Computed values

strontium magnesium copper phosphide (Sr$_3$Mg$_2$Cu$_2$P$_4$) (space group P$\bar{3}$m1, No. 164) by r2SCAN shifted to the HSE06 gap => ordinary-ray index of refraction at a wavelength of 589 nm 3.70, real part of the refractive index for E ∥ c at 589 nm 3.20
BaPtSbO$_6$ (space group P312, No. 149) by HSE06 => calculated E$_g$ 1.1 eV
zirconium nitride (Zr$_3$N) (space group R$\bar{3}$c, No. 167) by r²SCAN => minimum zirconium–nitrogen bond distance d$_{min}$ 2.27 angstrom
Y$_3$Cu$_9$Al$_2$ intermetallic (space group Immm, No. 71) by r²SCAN => elastic stiffness constant C$_{11}$ 182 GPa, elastic stiffness constant C$_{12}$ 89.1 GPa, elastic stiffness constant C$_{13}$ 70.2 GPa, elastic stiffness constant C$_{22}$ 148 GPa, elastic stiffness constant C$_{23}$ 84.2 GPa, elastic stiffness constant C$_{33}$ 144 GPa
KNa$_2$At$_3$ (space group I4/mmm, No. 139) by r2SCAN+rVV10 => K 3p PDOS per atom integrated over occupied states 6.0, normalized first moment of the occupied K 3p projected density of states about the VBM -12.59 eV, At 6p PDOS per atom integrated over occupied states 5.7, normalized first moment of the occupied At 6p projected density of states about the VBM -0.88 eV
calcium cerium nitride (CaCeN$_2$) (space group I4$_1$/amd, No. 141) by r2SCAN shifted to the HSE06 gap => calculated offset of the absorption onset above the band gap 0.24 eV, E$_{onset}$ (direct absorption, α = 10/μm) 2.50 eV, α$_{direct}$ at λ = 589 nm 0.00 per μm, limiting efficiency of a 0.5-micrometre-thick solar cell based on the direct absorption spectrum 14.9 %
Er2Co3Ge5 (space group C2/c) by r²SCAN => D(E$_F$) 0.40 per eV per atom
La$_5$Fe$_2$Ag intermetallic (space group I4/mcm, No. 140) by r²SCAN => total magnetic moment per atom 0.0 μB per atom